Relaxed structures from a DFT study of the aqueous equilibrium [Sr(C4H4O6)(H2O)6] ⇌ [Sr(C4H4O6)(OH)(H2O)5]⁻ + H⁺; ligand, in any protonation state: L-tartrate

They can include metastable forms and fragments. Learned potentials proposed many of the starting structures.

A dissolved species (4 C, 15 H, 12 O and 1 Sr atoms, charge -1, singlet), relaxed in B3LYP-D4 in a continuum of water:
32
pbc="F F F"
Sr -0.758 0.382 -0.369
O 3.742 -1.82 0.388
C 3.013 -2.066 1.386
O 3.23 -2.903 2.293
C 1.706 -1.245 1.473
O 1.614 -0.381 0.338
C 1.611 -0.435 2.773
O 2.836 0.205 3.083
C 0.489 0.614 2.637
O -0.616 0.227 2.157
O 0.774 1.796 2.948
H 0.868 -1.96 1.454
H 1.329 -1.128 3.585
O -0.001 2.738 0.41
O -3.055 -0.906 -0.284
O -0.618 -1.955 -1.604
O -2.404 -0.424 -2.828
O -2.667 1.849 -1.497
O -0.036 0.792 -2.871
H 2.428 -0.565 -0.179
H 2.612 1.148 3.205
H 0.667 3.26 -0.062
H 0.316 2.682 1.338
H -3.094 -0.844 -1.28
H -3.845 -0.447 0.039
H 0.18 -2.158 -2.113
H -1.285 -1.606 -2.264
H -2.921 -0.684 -3.602
H -2.754 1.119 -2.178
H -2.414 2.642 -1.993
H -0.037 1.688 -3.24
H -0.91 0.385 -3.143

A dissolved species (4 C, 11 H, 10 O and 1 Sr atoms, charge -1, singlet), relaxed in B3LYP-D4 in a continuum of water:
26
pbc="F F F"
Sr -1.184 -0.473 -0.514
O -0.476 3.44 1.628
C -0.484 2.486 0.821
O -1.511 1.871 0.4
C 0.886 1.964 0.329
O 0.683 1.31 -0.927
C 1.454 0.984 1.369
O 0.483 -0.035 1.601
C 2.8 0.368 0.914
O 3.747 1.158 0.707
O 2.831 -0.892 0.8
H 1.577 2.812 0.218
H 1.648 1.547 2.299
O 0.893 -1.987 -0.846
O -2.001 -1.951 1.413
O -3.282 -0.908 -1.669
O -1.306 -0.413 -3.215
H 1.532 1.171 -1.374
H 0.985 -0.859 1.737
H 1.634 -1.688 -0.264
H 0.89 -2.954 -0.793
H -2.785 -2.52 1.45
H -1.575 -2.037 2.279
H -4.187 -0.582 -1.755
H -1.019 -1.173 -3.742
H -2.232 -0.64 -2.866

A dissolved species (4 C, 13 H, 11 O and 1 Sr atoms, charge -1, singlet), relaxed in B3LYP-D4 in a continuum of water:
29
pbc="F F F"
Sr 0.476 -0.324 1.157
O -2.197 -0.975 -1.679
C -1.769 0.169 -1.411
O -1.516 0.593 -0.235
C -1.436 1.156 -2.555
O -1.55 0.585 -3.838
C -0.014 1.748 -2.319
O -0.001 2.624 -1.212
C 0.977 0.565 -2.208
O 1.484 0.297 -1.082
O 1.145 -0.1 -3.263
H -2.154 1.99 -2.494
H 0.251 2.333 -3.212
O 1.585 -2.335 2.36
O -0.553 -2.424 -0.03
O 2.922 0.463 1.648
O -0.11 1.289 2.912
O -1.511 -0.849 3.022
H -0.738 0.062 -3.993
H -0.526 2.181 -0.514
H 2.324 -2.228 2.979
H 1.103 -3.115 2.675
H -0.948 -3.142 0.487
H -1.276 -2.082 -0.609
H 3.302 0.465 2.54
H 3.656 0.217 1.064
H -0.548 2.147 2.832
H -1.094 0.069 3.178
H -1.283 -1.381 3.798

A dissolved species (4 C, 15 H, 12 O and 1 Sr atoms, charge -1, singlet), relaxed in B3LYP-D4 in a continuum of water:
32
pbc="F F F"
Sr 0.48 0.762 1.66
O -3.083 -1.406 -3.804
C -1.891 -1.018 -3.83
O -1.214 -0.721 -4.852
C -1.16 -0.858 -2.476
O 0.172 -0.412 -2.703
C -1.155 -2.161 -1.664
O -0.615 -3.234 -2.414
C -0.359 -1.954 -0.364
O -0.768 -1.071 0.435
O 0.665 -2.672 -0.206
H -1.711 -0.1 -1.893
H -2.198 -2.387 -1.386
O 2.068 -1.298 1.647
O 1.022 1.313 -0.799
O 2.811 1.625 2.419
O -0.545 0.503 3.876
O 0.358 3.367 1.784
O -2.176 1.41 2.116
H 1.341 2.144 -1.179
H -0.771 -0.254 4.432
H -1.735 1.069 2.968
H -0.475 3.84 1.63
H 2.938 2.417 2.964
H 0.229 -0.293 -3.675
H 1.661 -1.921 0.987
H 3.521 1.019 2.683
H 0.196 -3.5 -1.94
H -2.411 2.333 2.291
H 0.749 0.745 -1.563
H 1.049 3.955 1.442
H 3.006 -1.238 1.414

A dissolved species with 12 outer waters (4 C, 39 H, 24 O and 1 Sr atoms, charge -1, singlet), relaxed in B3LYP-D4 in a continuum of water:
68
pbc="F F F"
Sr -0.177 0.412 1.302
O -3.391 -1.844 -4.364
C -2.226 -1.368 -4.361
O -1.556 -1.023 -5.367
C -1.537 -1.171 -2.991
O -0.263 -0.569 -3.194
C -1.417 -2.495 -2.229
O -0.709 -3.456 -2.996
C -0.749 -2.308 -0.857
O -1.253 -1.483 -0.061
O 0.277 -3.021 -0.636
H -2.172 -0.497 -2.393
H -2.441 -2.854 -2.034
O 1.409 -1.617 1.461
O -0.073 1.228 -1.127
O 2.121 1.702 1.266
O 0.399 0.372 3.78
O -0.678 3.039 1.151
O -2.601 0.666 2.291
H 0.301 2.118 -1.296
H 0.276 -0.507 4.167
H -2.452 1.075 3.173
H -0.602 3.544 1.999
H 2.079 2.662 1.144
H -0.201 -0.451 -4.168
H 1.2 -2.234 0.728
H 2.562 1.54 2.139
H 0.024 -3.76 -2.425
H -3.057 1.361 1.764
H -0.05 0.717 -1.962
H -0.065 3.451 0.51
H 2.388 -1.54 1.522
O 3.49 2.967 -1.895
H 4.253 3.475 -1.581
H 3.618 2.058 -1.524
O 2.221 -1.409 -2.115
H 1.863 -2.097 -1.525
H 1.409 -1.074 -2.554
O 1.03 3.774 -1.014
H 1.953 3.555 -1.303
H 0.727 4.47 -1.615
O 4.113 -1.027 1.783
H 4.148 -0.518 0.948
H 3.832 -0.377 2.464
O -3.356 2.769 0.617
H -2.405 3.012 0.731
H -3.854 3.497 1.017
O 2.933 0.747 3.624
H 1.925 0.591 3.786
H 3.266 1.27 4.367
O -4.998 -1.876 -2.159
H -4.398 -1.865 -2.947
H -5.858 -1.593 -2.502
O -1.535 1.825 4.595
H -0.725 1.223 4.362
H -1.742 1.672 5.528
O -0.688 4.2 3.613
H 0.188 4.389 3.981
H -0.993 3.377 4.078
O 3.618 0.494 -0.666
H 3.076 -0.163 -1.166
H 3.01 0.898 -0.002
O -2.39 -5.426 -3.971
H -2.001 -6.284 -3.746
H -1.757 -4.764 -3.61
O 0.067 -4.863 1.482
H 0.46 -4.397 2.235
H 0.133 -4.219 0.745

A dissolved species with 12 outer waters (4 C, 35 H, 22 O and 1 Sr atoms, charge -1, singlet), relaxed in B3LYP-D4 in a continuum of water:
62
pbc="F F F"
Sr -1.031 -0.024 -0.087
O 0.668 4.209 0.089
C 0.387 3.02 -0.183
O -0.776 2.546 -0.35
C 1.551 2.013 -0.274
O 1.155 0.94 -1.121
C 1.861 1.498 1.15
O 0.68 0.9 1.645
C 3.075 0.546 1.118
O 4.194 1.081 0.919
O 2.885 -0.695 1.268
H 2.438 2.522 -0.675
H 2.154 2.366 1.766
O 0.693 -1.964 0.49
O -2.501 -1.735 1.259
O -3.241 0.619 -1.089
O -1.133 -1.692 -2.088
H 1.947 0.463 -1.51
H 0.805 0.511 2.557
H 1.484 -1.487 0.87
H 0.46 -2.655 1.127
H -3.436 -1.434 1.106
H -2.417 -2.572 0.739
H -3.42 1.568 -1.006
H -0.257 -2.017 -2.386
H -1.57 -1.22 -2.835
O -1.488 -1.792 3.806
H -1.872 -1.811 2.895
H -1.354 -2.722 4.044
O -2.491 0.161 -3.509
H -3.222 0.114 -4.141
H -2.895 0.382 -2.589
O -2.108 -3.785 -0.544
H -2.921 -4.194 -0.877
H -1.849 -3.127 -1.229
O 3.11 -1.736 3.796
H 3.14 -1.445 2.855
H 2.983 -2.696 3.757
O 0.773 -0.228 4.054
H -0.01 -0.824 3.977
H 1.557 -0.822 4.06
O -4.848 -0.617 0.513
H -5.427 -1.201 0.002
H -4.282 -0.111 -0.177
O -0.051 1.587 -3.664
H 0.353 1.416 -2.79
H -0.913 1.119 -3.64
O 3.075 -0.402 -2.326
H 2.648 -1.286 -2.272
H 3.935 -0.481 -1.849
O -1.423 6.014 0.245
H -2.181 5.425 0.058
H -0.656 5.393 0.204
O 5.488 -0.406 -0.946
H 5.122 0.096 -0.173
H 5.733 -1.273 -0.59
O -3.167 3.794 -0.337
H -2.276 3.356 -0.313
H -3.591 3.537 0.495
O 1.474 -2.633 -2.04
H 1.719 -3.559 -2.18
H 1.257 -2.547 -1.078

A dissolved species with 12 outer waters (4 C, 41 H, 25 O and 1 Sr atoms, charge -1, singlet), relaxed in B3LYP-D4 in a continuum of water:
71
pbc="F F F"
Sr 0.625 -0.118 -0.526
O -1.978 -0.611 -0.171
C -2.549 -1.252 0.766
O -2.783 -0.803 1.911
C -2.987 -2.696 0.485
O -4.068 -3.069 1.321
C -1.824 -3.707 0.692
O -2.281 -5.015 0.4
C -0.639 -3.357 -0.209
O 0.208 -2.546 0.262
O -0.603 -3.833 -1.374
H -3.324 -2.773 -0.559
H -1.493 -3.635 1.742
O 1.185 1.276 -2.73
O -0.684 2.218 -0.334
O 0.149 -1.604 -2.724
O 1.089 0.438 1.927
O 2.571 1.797 0.237
O 3.001 -1.161 -0.963
O -1.303 1.484 2.257
H -3.956 -2.58 2.157
H -3.076 -5.172 0.934
H 0.33 1.66 -3.026
H 1.758 2.041 -2.572
H -0.071 2.98 -0.216
H -1.092 2.082 0.554
H -0.721 -1.273 -3.041
H -0.053 -2.497 -2.35
H 1.249 -0.416 2.366
H 2.193 1.354 1.048
H 2.184 2.699 0.212
H 3.732 -0.497 -0.98
H 3.011 -1.585 -1.856
H -1.922 0.72 2.178
H -0.383 1.067 2.228
O 1.406 -2.464 2.753
H 2.302 -2.513 2.35
H 0.82 -2.546 1.969
O 3.793 -2.578 1.282
H 3.516 -2.114 0.455
H 4.532 -2.052 1.622
O -1.483 2.049 -2.954
H -1.399 2.235 -1.989
H -1.893 2.835 -3.344
O -2.441 -0.594 -2.899
H -2.409 -0.687 -1.919
H -2.23 0.354 -3.049
O -3.783 1.63 -0.409
H -3.107 0.926 -0.34
H -3.258 2.439 -0.506
O 2.694 -2.171 -3.515
H 3.071 -1.557 -4.164
H 1.744 -1.916 -3.441
O 0.871 4.55 2.847
H -0.093 4.425 3.016
H 1.283 3.719 3.194
O 4.875 0.843 -0.73
H 4.102 1.347 -0.365
H 5.094 1.281 -1.567
O 1.893 2.169 3.754
H 1.607 1.485 3.066
H 2.861 2.14 3.754
O -2.763 -3.497 -3.173
H -2.73 -2.526 -3.247
H -2.074 -3.7 -2.505
O -1.803 3.921 3.279
H -2.407 4.356 2.659
H -1.684 3.002 2.921
O 1.168 4.179 0.215
H 1.365 5.006 -0.248
H 1.061 4.407 1.183
